Simulation summary

We ran DFT (r2SCAN) on NiPtFeCr [No. 25] (ε$_{biax}$ = -0.75% in the (100) plane) and found that its distance from iron to the furthest atom in its first coordination sphere is 2.807 Å and its strain along the (100) plane normal is 0.493 %. When FeAu$_2$ScO$_4$ [No. 12] (ε$_{biax}$ = -0.5% in the (001) plane) is calculated with DFT (r2SCAN), the distance from iron to the furthest atom in its first coordination sphere is 2.057 Å and the strain along the (001) plane normal is 0.298 %. We ran DFT-PBEsol on NiFe$_4$ [No. 69] and found that its distance from iron to the furthest atom in its first coordination sphere is 2.424 Å. When Ni$_4$Co$_2$FeMn [No. 25] (ε$_{biax}$ = +1% in the (010) plane) is calculated with DFT-PBE, the distance from iron to the furthest atom in its first coordination sphere is 2.523 Å and the strain along the (010) plane normal is -1.239 %. We ran DFT-PBE on FeLiPO$_4$ [No. 62] (ε$_{biax}$ = -0.8% in the (100) plane) (remark: not the ground state) and found that its distance from iron to the furthest atom in its first coordination sphere is 2.259 Å and its strain along the (100) plane normal is 0.742 %. We ran DFT-PBEsol on Fe9PtPdNi [Amm2] (-4.5% biaxial strain in the (100) plane) and found that its distance from iron to the furthest atom in its first coordination sphere is 2.657 Å and its strain along the (100) plane normal is 6.772 %. We ran rev-vdW-DF2 on FeSe [Cmme] (+0.5% biaxial strain in the (001) plane) and found that its distance from iron to the furthest atom in its first coordination sphere is 2.603 Å and its strain along the (001) plane normal is -0.484 %. When NiPtFeMn [No. 47] is calculated with DFT-PBE, the distance from iron to the furthest atom in its first coordination sphere is 2.676 Å.